Crystal	Space group	Method	Total magnetic moment per atom [μB per atom]
As1 Bi3 Cr1	Cc	r²SCAN+rVV10	0.0